| formula | system | method | remark | result |
|---|---|---|---|---|
| reaction N2H4* + F* → NH2NH* + HF* on Mo(321) precovered with 10.8 F per nm² | slab area 1.11 × 10⁻¹⁴ cm² per cell | harmonic transition-state theory on RPBE//rev-vdW-DF2 | the layer rearranges into a higher form than its reference, and a lower one may exist | log10 k_fwd (s⁻¹ per site, unit coverages) at 200 °C 3.3; log10 k_fwd (s⁻¹ per site, unit coverages) at 300 °C 4.9; log10 k_fwd (s⁻¹ per site, unit coverages) at 400 °C 6.0 |
| the reaction IrCp(CO)2* → IrCp(CO)* + CO* on Ir(111) precovered with 5.6 CO per nm² | 1.61 nm² cell | harmonic transition-state theory on RPBE//rev-vdW-DF2 | an adsorbate's ring lies on the surface, and has nearly left its metal; may be too fast, as any rise to the separated fragments isn't counted; the reactant is unbound in this method, so this means little | log10(k_f/s⁻¹) at 200 °C 9.9; log10(k_f/s⁻¹) at 300 °C 10.4; log10(k_f/s⁻¹) at 400 °C 10.7 |